Simulation summary

r2SCAN gives an O atom (bonded to 2 In and 1 Ga; 3.23 Å from the defect) at interstitial H (charge -1; as a hydroxyl; nearest metals In at 2.5 Å, In at 2.7 Å, Ga at 2.9 Å, In at 3.0 Å and Ga at 3.0 Å) in amorphous InGaZnO4 with a low mass density of 5.53 g cm⁻³ (remark: such values missed their lab check; a learned potential made the glass; it may ionize in a larger cell; metals trap two of the electrons, and in HSE06 such forms are almost never as stable as charge +1) a ¹⁷O quadrupole coupling C_Q (eQV_zz/h) of 5.13 MHz and an asymmetry ηQ of the quadrupole coupling tensor of 0.34.